DFT results

platinum zinc germanide Pt2ZnGe2 (space group P-3m1), at 4 GPa by r2SCAN => lattice parameter a 4.285 Å, lattice parameter c 5.137 Å, ρ 12.21 g/cm^3, average nearest-neighbour interatomic distance 2.524 Å, shortest center-to-vertex distance in the Pt coordination polyhedron 2.492 Å, maximum first-shell Pt–neighbour separation r_max 2.653 Å
strontium copper indium sulfide SrCu3InS4 (space group Ama2) by PBEsol => CBM effective mass 0.19 m_0
Mg2CdZn2Se5 (space group I-4m2), +1.2% uniaxial strain along [100] by r²SCAN+D4 => calculated Eg (direct) 2.061 eV
ThCr2Si2-type BaPd2As2 (space group I4/mmm), at 4.5 GPa by PBEsol+DMFT => largest screened d-shell local moment in the paramagnetic phase 0.024 μ_B, largest equal-time local magnetic moment of any d shell 0.702 μ_B, quasiparticle mass enhancement 1/Z 1.021
Hf2CAs (space group P63/mmc) by r2SCAN => electronic DOS in a window of about ±0.2 eV centered on the Fermi energy 0.425 states/eV per atom, polycrystalline shear modulus in the Voigt-Reuss-Hill approximation 119.6 GPa, isotropic Young's modulus in the Voigt–Reuss–Hill (VRH) scheme 293.9 GPa, elastic modulus C11 298.6 GPa, elastic modulus C12 94.17 GPa, elastic modulus C13 126.5 GPa
lithium tin chloride LiSn2Cl5 (space group P1), +2% biaxial strain in the (001) plane by PBEsol => maximum first-shell Cl–neighbour separation r_max 3.120 Å, strain component in the direction normal to (001) -0.873 %
Cr-Mn-Al compound CrMnAl2 (space group P4/mmm) by HSEsol (remark: doubtful) => lowest zone-center optical phonon frequency (negative if imaginary) 161.3 cm-1
potassium silver gold arsenide K3Ag2AuAs2 (space group P1) by HSE06 => cell volume per atom 28.4 Å³/atom